Computed values

Sc₃InS₆ [C2] | r2SCAN | bulk modulus: 58 GPa